Calculated properties

CsNaH2 (space group R-3m) by PBEsol (remark: doubtful) → harmonic mean of the directional hole effective masses 0.744 m0
trigonal Zn2SSe (space group P3m1, no. 156), at p = 2 GPa by PBE → volume per atom 21.2 Å^3/atom
rhombohedral Zr3Si3N8 (space group R-3m, no. 166) by PBE → harmonic mean of the directional hole effective masses 0.642 m0
tetragonal carbon dioxide (CO2) (space group P42/mnm, no. 136), at p = 9 GPa by LDA → calculated electronic band gap 1.24 eV
tetragonal Ta3Si5 (space group P4/mmm, no. 123), using the Ta3Ge5 cell parameters by PW91 → density of states within about 0.2 eV of the Fermi energy 0.797 states/eV per atom
monoclinic RuFeS4 (space group P2/m, no. 10), +1.5% biaxial strain in (010), no Poisson relaxation by GW (G₀W₀@PBEsol) → calculated smallest valence-to-conduction band gap at the same k-point 0.947 eV
rhombohedral Mg3Cd2O5 (space group R-3m, no. 166) by PBEsol → E_f -2.08 eV atom⁻¹
cubic MgSc2O4 (space group Fd-3m, no. 227) by PBEsol → volume per atom 11.8 Å^3/atom
monoclinic WTi2SnS8 (space group C2/m, no. 12), ε_[001] = -2%, uniaxial by PBE → lattice parameter a 11.75 Å, b-axis lattice constant 6.929 Å, unit-cell parameter c 7.298 Å, density ρ 4.291 g/cm³, average nearest-neighbor distance 2.434 Å, minimum distance from Ti to its nearest neighbors 2.427 Å
Hf3MoNb2N6 (space group P-3m1) by PBEsol → volume per atom 10.8 Å^3/atom
monoclinic ZrHf3Si4 (space group Pm, no. 6) by r²SCAN → volume per atom 17.1 Å^3/atom
HfSi5N8 (space group I-4) by PET-MAD-S 1.6 (machine-learned potential) → min. optical phonon freq. at Γ (imag. as negative) 96.84 1/cm
tetragonal LiCuPbN2 (space group P-4m2, no. 115) by LDA → volume per atom 12.6 Å^3/atom
HfZrO4 (space group P-4m2), -2% uniaxial strain along [100] by PBE → unit-cell parameter c 5.258 Å, density ρ 8.156 g/cm³, average nearest-neighbor distance 2.068 Å, minimum distance from Zr to its nearest neighbors 2.056 Å, maximum first-shell Zr–neighbour separation r_max 2.091 Å, avg. transverse strain εT 0.739 %
BaSiCS, sheet by WC (remark: doubtful) → ionization energy 5.04 eV
Sn2WReS8 (space group Pmm2) by PET-OMat-S (machine-learned potential) (remark: doubtful: the cells may differ in a second way, such as a distortion that only some of them made, so their differences needn't come from the stated change) → E_f -0.23 eV atom⁻¹